Computed values

Task: estimate the MS-PBEl result for Pt_Ni in ZrNiB4 (Cmmm) (1 in 4) (remark: doubtful: it includes the strain energy of another functional's geometry).
Answer: substitution energy 0.85 eV

Q: What does r²SCAN give for IrRh2Al3 (P4/mmm)?
A: The formation energy is -1.13 eV/atom.

Task: estimate the optB88-vdW result for K2Ca2SbBi (P4mm).
Answer: computed widest gap near the Fermi level 1.238 eV and computed gap between filled and empty levels 1.238 eV

Task: estimate the HSE result for the (100) surface of Ru2Si (C2/m) (19.4 Å film).
Answer: work function 4.09 eV